We ran r²SCAN+U, with Nd³⁺ and U = 5 eV on neodymium hafnate (Nd2Hf2O7) in Fd-3m (U: 5, valence: 3) and found that its r2SCAN+U energy of the highest occupied 4f state is -2.4 eV and its bottom of the unoccupied 4f states (r2SCAN+U) is 4.5 eV.

We ran r²SCAN+U, with Gd³⁺ and U = 5 eV on Gd4Si3S12 in P2_1/c (U: 5, valence: 3) and found that its r2SCAN+U energy of the highest occupied 4f state is -7.2 eV and its bottom of the unoccupied 4f states (r2SCAN+U) is 4.5 eV.

When Gd3Y13O24 in P1 (U: 5, valence: 3) is calculated with r²SCAN+U, with Gd³⁺ and U = 5 eV, the r2SCAN+U energy of the highest occupied 4f state is -4.4 eV and the bottom of the unoccupied 4f states (r2SCAN+U) is 7.4 eV.

When Cs2AgNdBr6 in Fm-3m (U: 5, valence: 3) is calculated with r²SCAN+U, with Nd³⁺ and U = 5 eV, the r2SCAN+U energy of the highest occupied 4f state is -4.5 eV and the bottom of the unoccupied 4f states (r2SCAN+U) is 2.8 eV.

We ran r²SCAN+U, with Gd³⁺ and U = 5 eV on gadolinium aluminum garnet (Gd3Al5O12) in Ia-3d (U: 5, valence: 3) and found that its r2SCAN+U energy of the highest occupied 4f state is -4.2 eV and its bottom of the unoccupied 4f states (r2SCAN+U) is 7.4 eV.

When Eu3PbO in Pm-3m (U: 5, valence: 2) is calculated with r²SCAN+U, with Eu²⁺ and U = 5 eV, the r2SCAN+U energy of the highest occupied 4f state is -1.8 eV and the bottom of the unoccupied 4f states (r2SCAN+U) is 8.6 eV.